hexagonal CrBSe$_3$ (P6$_3$/m, No. 176) by DFT (PBE) → largest atomic moment 2.73 μB, magnetisation 0.00 T, lead of parallel spins over the best other order -30 meV per magnetic atom
orthorhombic CoKF$_4$ (Pmm2, No. 25) by hybrid DFT (HSE06) → largest atomic moment 3.14 μB, magnetisation 0.09 T, lead of parallel spins over the best other order -77 meV per magnetic atom